First-principles data

compound, case, theory, molar reaction entropy ΔrS at T = 298 K and p = 1 bar [J/(mol K)], zero-point energy correction to the reaction enthalpy [kJ/mol]
the gas-phase reaction MoOCl4 + Si(OH)2(OSiH3)2 → Mo(OSi(OH)(OSiH3)2)(OH)Cl4, second reactant: a molecular model of a geminal silanol; surface modeled: silica, ωB97X-D3(BJ), -189.6, 4.6
metathesis reaction GaF₃ + Al(CH₃)₂Cl → GaClF₂ + Al(CH₃)₂F in the gas phase, -, ωB97X-D3(BJ), 11.4, 0.0
gas-phase silylation Sc(MeCp)3 + SiH4 → Sc(MeCp)2(SiH3) + MeCpH, MeCpH: 1-methylcyclopentadiene, ωB97X-D3(BJ), 69.6, 2.8
gas-phase reaction AlF₃ + HCl → AlClF₂ + HF, -, ωB97X-D3(BJ), 8.1, 4.0